Calculated properties

We ran PBEsol+D3(BJ) on Cs$_2$AgPbBr$_5$Cl [I4mm] (remark: doubtful: it includes the strain energy of another functional's geometry) and found that its formation energy is -1.36 eV per atom. When CaCoCuSi$_2$ [I$\bar{4}$m2] is calculated with WC (remark: doubtful: it includes the strain energy of another functional's geometry), the formation energy is -0.49 eV per atom.